Computed values

At the r²SCAN level, an O atom (bonded to 2 In, 1 Ga and 1 Zn; 2.86 Å from the defect) at an O vacancy holding two H (charge 0; as two H on metals; the missing O was bonded to 3 In and 1 Ga; nearest metals Ga at 1.7 Å, In at 2.1 Å, In at 2.3 Å, In at 2.6 Å and Zn at 3.4 Å) in amorphous InGaZnO4 (remark: such values missed their lab check; a learned potential made the glass; the sign means little, as η is near 1) shows a C_Q(¹⁷O) of 2.09 MHz and a η (EFG) of 0.95.